formula	system	method	remark	log10 of the uptake rate on Cu(111) over that on hydroxylated cristobalite (150 °C)	log10 of the uptake rate on Cu(111) over that on hydroxylated cristobalite (250 °C)	log10 of the uptake rate on Cu(111) over that on hydroxylated cristobalite (350 °C)
bare Cu(111) versus α-cristobalite SiO2(101) with 4.9 single silanols per nm²	initial uptake of tetrakis(ethylmethylamido)hafnium with no inhibitor, precursor at 10 Pa	transition-state theory on rev-vdW-DF2//r2SCAN+rVV10 (no better than guessing on published processes)	this method missed its lab check on sticking probabilities; first steps on ideal surfaces, not a film's selectivity; this approach missed its lab check on selectivity; uptake on Cu(111) may be too high; uptake on hydroxylated cristobalite may be too high	0.0	-0.4	-1.5